crystal	space group	case	functional	remark	formation energy E$_{f}$ [eV]
Ga2Al4P3As3	Pmm2	neutral Ga-on-Al antisite (site 1 of 4), 24-atom cell, from the pure elements	DFT-HSE06	doubtful: it includes the strain energy of another functional's geometry	0.4
MgMoRh2	P4/mmm	neutral Mg-on-Mo antisite, 32-atom cell, from the pure elements	DFT-PBEsol	-	0.3
AgBiW2O8	C2/m	neutral Ag interstitial, 24-atom cell, from the pure elements	DFT-PBEsol	-	2.5
monoclinic BeV$_{2}$O$_{6}$	C2	neutral interstitial vanadium, 36-site supercell, all Δμ = 0 relative to the elemental phases	SCAN+rVV10	doubtful: it includes the strain energy of another functional's geometry	-3.2
rhombohedral InSb$_{3}$SeTe$_{5}$	R3m	neutral tellurium vacancy (V$_{\mathrm{Te}}$) (site 4 of 5), 40-site supercell, all Δμ = 0 relative to the elemental phases	r2SCAN+D3(BJ)	-	1.6
triclinic La$_{6}$GeP$_{2}$Te$_{3}$	P-1	neutral lanthanum vacancy (V$_{\mathrm{La}}$) (next to 2 Ge, 1 P and 3 Te), 36-site supercell, all Δμ = 0 relative to the elemental phases	DFT-r2SCAN	-	4.1
rhombohedral Y$_{4}$Zn$_{3}$Ga	R-3m	neutral zinc vacancy (V$_{\mathrm{Zn}}$) (14-fold site), 32-site supercell, all Δμ = 0 relative to the elemental phases	PET-OMAD-S (machine-learned potential)	-	1.2
trigonal InAlAsSb	P3m1	neutral indium on the arsenic site (In$_{\mathrm{As}}$) (next to 1 Al and 3 In), 32-site supercell, all Δμ = 0 relative to the elemental phases	DFT-PBEsol	doubtful	2.0